crystal & system & functional & remark & oxygen-17 quadrupolar coupling C_Q [MHz] & electric-field-gradient (EFG) asymmetry η \\
\hline
amorphous InGaZnO4 (cooled at 270 K/ps) & O atom (bonded to 2 In and 2 Ga; 3.33 Å from the defect) at an O vacancy holding one H (charge +1; as H on metal; the missing O was bonded to 2 In and 1 Zn; nearest metals Zn at 1.9 Å, In at 2.1 Å, In at 2.3 Å, Ga at 3.2 Å and Ga at 3.3 Å) & r2SCAN & such values missed their lab check; a learned potential made the glass & 3.36 & 0.52 \\